According to r2SCAN, an O atom (bonded to 2 In and 1 Zn; 2.52 Å from the defect) at interstitial H (charge -1; as a hydroxyl; nearest metals Zn at 2.5 Å, In at 2.7 Å, Zn at 2.7 Å, Ga at 3.0 Å and Zn at 3.2 Å) in reduced-density amorphous InGaZnO4 (ρ = 5.24 g cm⁻³) (remark: not checked against measurements; a learned potential made the glass; metals trap two of the electrons, and in HSE06 such forms are almost never as stable as charge +1; includes a lasting rearrangement of the glass; without the cell's charged background, about 0.2 eV higher per unit of positive charge; with the core hole its sign may differ) has an initial-state O 1s binding energy relative to the average for oxygen in the defect-free film of -0.73 eV and an initial-state contribution to the O 1s binding energy shift, referenced to the same atom with no defect present of -0.29 eV.